DFT results

- RaEuCl4 in P4/mmm, no. 123: r2SCAN+rVV10 volume 31.0 Å^3/atom